Computed values

Task: estimate the r2SCAN+rVV10 shifted to the HSE06 gap result for orthorhombic NaBaGaSe3 [No. 62].
Answer: refractive index n along [100] at λ = 589 nm 2.43, refractive index n_b at 589 nm 2.35 and index of refraction along c at a wavelength of 589 nm 2.45

Task: estimate the r2SCAN+rVV10 shifted to the HSE06 gap result for NH4Sc(NH3)F4 [C2].
Answer: refractive index for 589 nm light polarised at an angle of 27° to the a-axis 1.48, 589 nm refractive index for polarization 52° off the c-axis 1.49 and refractive index n_b at 589 nm 1.51

Q: What does r2SCAN+U+rVV10 shifted to the HSE06 gap give for monoclinic Fe2TcCl8 [No. 12]?
A: The 589 nm refractive index for polarization 43° off the c-axis is 1.53, the refractive index n_b at 589 nm is 2.07 and the refractive index for 589 nm light polarised at an angle of 42° to the a-axis is 2.35.

Q: What does r2SCAN+U+rVV10 shifted to the HSE06 gap give for triclinic Fe(CO3)(SO4) [No. 2]?
A: The refractive index at 589 nm for light polarized at 6° to b is 1.73, the principal refractive index at 589 nm (axis close to the bc-plane normal) is 1.87 and the 589 nm refractive index for polarization 6° off the c-axis is 2.83.

Task: estimate the r2SCAN+rVV10 shifted to the HSE06 gap result for damaraite (Pb3O2(OH)Cl).
Answer: refractive index n along [100] at λ = 589 nm 2.29, refractive index n_b at 589 nm 2.34 and index of refraction along c at a wavelength of 589 nm 2.33

Q: What does r2SCAN+rVV10 shifted to the HSE06 gap give for C14H8N2O2 [P21/c]?
A: The 589 nm refractive index for polarization 15° off the c-axis is 1.87, the refractive index n_b at 589 nm is 2.04 and the refractive index for 589 nm light polarised at an angle of 45° to the a-axis is 2.34.

Q: What does r2SCAN shifted to the HSE06 gap+SOC give for monoclinic C12H14BiBr5N2 [No. 4]?
A: The n(589 nm) nearly ⊥ ab is 2.09, the refractive index n_b at 589 nm is 2.29 and the refractive index for 589 nm light polarised at an angle of 4° to the a-axis is 3.17.

Q: What does r2SCAN shifted to the HSE06 gap give for Os2AsP3 [Pm]?
A: The refractive index n_b at 589 nm is 4.16, the 589 nm refractive index for polarization 34° off the c-axis is 4.62 and the refractive index for 589 nm light polarised at an angle of 35° to the a-axis is 4.70.